Formula  Symmetry  System  Functional  Remark  Result
an isolated pair of neutral F and Nb atoms  -  lowest electronic state found, head-on collision, by centre-of-mass energy  scalar-relativistic PBE0  not checked against measurements  apsis of the collision at 1 eV 1.386 Å; apsis of the collision at 3 eV 1.342 Å; apsis of the collision at 10 eV 1.235 Å; apsis of the collision at 30 eV 1.072 Å; apsis of the collision at 100 eV 0.852 Å; apsis of the collision at 300 eV 0.659 Å
YNi2B2  C2/c  r2SCAN structure, axes b < c < a  HSE06 + Boltzmann transport with a constant mean free path  the same calculation in r2SCAN missed its lab check; so anisotropic that a polycrystal's value can lie far from the mean  1/(e·abs(mean RH)) at 295 K 12.2 ×10²² cm⁻³; 295 K Hall mobility per nm of MFP 0.323 cm²/(V s)
bare monoclinic HfO2(-111)  -  Mo atom (in F5Mo; bonded to 5 F, and to 2 O of the surface) of reacted MoF6 (split into F5Mo (on Hf and O) and F (on Hf)), coverage 0.76 per nm²  HSE06 ΔSCF on r2SCAN+rVV10 geometries  its lab check passed, but had no case like this; its calibration, in a metal, may not carry over; other products may be lower; less sure, as electrons probably drifted into a level that the hole pulls down; functionals disagree widely; less sure for a transition metal in a compound  Mo 3d5/2 core-electron binding energy (CEBE) from the adsorbate-free substrate's vacuum level on a scale anchored to one measured line 240.81 eV
amorphous indium gallium zinc oxide with an atomic ratio of In:Ga:Zn = 2:2:1  -  O atom (bonded to 2 In, 1 Ga and 1 Zn; 2.62 Å from the defect) at interstitial H (charge -1; as H on metal; nearest metals Zn at 1.8 Å, In at 1.8 Å, Ga at 2.5 Å, Ga at 3.1 Å and In at 3.2 Å)  r²SCAN  such values missed their lab check; a learned potential made the glass; usually not the lowest form at this charge; the sign means little, as η is near 1  C_Q (e²qQ/h) of ¹⁷O 2.66 MHz; quadrupolar asymmetry 0.92
gas-phase dissociative electron attachment e⁻ + SiH3CH2SiH2Me → SiH3CH2SiHCH3 + H⁻  -  parent molecule: 1,3-disilabutane  ωB97M-V//ωB97X-D3(BJ)  not checked against measurements  thermodynamic energy threshold E_thr at 0 K 3.21 eV
amorphous Ga-Zn mixed oxide with a molar Ga-to-Zn ratio of 1:5  -  Ga atom (neighbours O at 1.83, 1.83 and 1.87 Å; nearest metal Zn at 2.80 Å; 1.69 Å from the defect) with the most spin in its sphere at an O vacancy (charge +1; the missing O was bonded to 1 Ga and 3 Zn; nearest metals Ga at 1.7 Å, Zn at 1.8 Å, Zn at 2.8 Å, Zn at 2.8 Å and Zn at 3.1 Å)  LAK on r2SCAN geometries  not checked against measurements; a learned potential made the glass; the isotropic part lacks core polarization; this form is never the stable one in HSE06  ⁶⁹Ga isotropic hyperfine coupling constant 1412 MHz; gallium-69 principal hyperfine value of least magnitude 1340 MHz; intermediate-magnitude principal value of the ⁶⁹Ga hyperfine tensor 1344 MHz; gallium-69 principal hyperfine parameter A of largest magnitude 1552 MHz
a 3-atom Mo cluster on α-cristobalite SiO2(101) with 4.9 Si-CH3 per nm²  -  lowest form found, unreacted with the surface  rev-vdW-DF2  the same calculation in r2SCAN+rVV10 missed its lab check; rests on an intact structure that is metastable against reacting with the surface  energy gain per atom on clustering of isolated adatoms (positive if clustering is favourable) 2.35 eV; energy required to detach a single atom from the cluster onto the bare surface as an isolated adatom 2.68 eV; formation energy per atom relative to the bulk metal 4.18 eV; Eb = (E_slab + n E_atom − E_cluster/slab)/n 2.58 eV
elemental silicon (Si)  #227  pure shear stress on the (111) plane in the [-1-12] direction  r²SCAN  -  minimum acoustic wave modulus ρv_min² (14% shear strain) 27.1 GPa; minimum acoustic wave modulus ρv_min² (21% shear strain) 10.0 GPa
CuAu-I GaAlAs2  -  bismuth atom occupying an aluminum lattice site, atomically ordered alloy  r2SCAN with HSE06 band edges  a further charge may be stable  maximum stable charge state 2 e; lowest thermodynamically stable charge state 0.00 e
bimolecular oxidative-addition reaction between Ru(CO)3(g) and NH3(g) producing RuH(NH2)(CO)3(g)  -  -  ωB97M-V//ωB97X-D3(BJ)  this method missed its lab check on activation energies  activation enthalpy ΔH‡ at 298 K for the singlet pathway from isolated reactants -28.5 kJ/mol
amorphous TiO2 film surface with an areal OH density of 4.1/nm²  -  bis(ethylcyclopentadienyl)ruthenium adsorbed on a full inhibitor layer of bis(dimethylamino)dimethylsilane (bound by SiMe2(NMe2)2 + H* → SiC4H12N* + C2H7N; 2.0 per nm²), slab cell with a surface area of 1.46 nm²  transition-state theory on r2SCAN+rVV10  not checked against measurements; one patch of a glass that a learned potential made; with estimated vibrations  Arrhenius desorption activation energy of the intact molecule at 250 °C 0.71 eV; log10 of the pre-exponential for desorption of the adsorbed molecule without reaction, in s⁻¹, at 250 °C 18.2; log10(k_des/s⁻¹) for molecular desorption at 150 °C 9.8; log10(k_des/s⁻¹) for molecular desorption at 250 °C 11.4; log10(k_des/s⁻¹) for molecular desorption at 350 °C 12.5
amorphous indium gallium zinc oxide with an atomic ratio of In:Ga:Zn = 3:1:2  -  12 O atoms (those within 4 Å of the defect) at an O vacancy holding one H (charge +1; as H on metal; the missing O was bonded to 2 In and 1 Ga; nearest metals In at 2.0 Å, In at 2.4 Å, Ga at 2.4 Å, Ga at 3.2 Å and Zn at 3.5 Å)  r²SCAN  not checked against measurements; a learned potential made the glass; without the cell's charged background, about 0.2 eV higher per unit of positive charge  site-averaged initial-state O 1s CLBE shift relative to the same sites without the defect 0.07 eV